DFT results

Crystal; Symmetry; System; Theory; Remark; Result
SrIr₂In₂; I4/mmm; -; HSE06; -; softest optical mode frequency at q = 0 (negative if unstable) 84.08 1/cm
RhSn2; I4/mcm; -; SevenNet-0 (machine-learned potential); -; frequency of the highest optical mode at Γ in the computed cell 166.4 1/cm
Rb2Pt; Fm-3m; on the lattice of K2Pt; HSE06; -; theoretical minimum direct band gap 2.387 eV
Ti₂TaSb; P4/mmm; -; PBEsol; without LO-TO splitting; highest phonon wavenumber at q = 0 (without LO–TO splitting) 256 1/cm
RhIr₂Mg₃; P4/mmm; -; optB88-vdW; -; E_f -0.43 eV atom⁻¹
VTa; P4/nmm; -; LDA; -; atomic volume 15.0 Å³ per atom
K₂HgSiS₄; I4̄2m; -; PET-OMat-S (machine-learned potential); -; atomic volume 29.1 Å³ per atom
TiMoZn₄; P4/mmm; -; r2SCAN; -; atomic volume 14.4 Å³ per atom
Ta₄Rh₃; P6/mmm; -; MS-PBEl; -; atomic volume 16.0 Å³ per atom
Ga2AlSb2As; Imm2; -; SevenNet-0 (machine-learned potential); -; bulk elastic modulus 48 GPa
PbZnO₂; Pnma; under 8 GPa; HSE06; -; theoretical bandgap 2.59 eV
CuAgN2C2O2; C2/m; -; MACE-MPA-0+D3(BJ) (machine-learned potential); doubtful: it relaxed to a cell whose proportions differ from the given one's by over 8%; atomic volume 14.2 Å³ per atom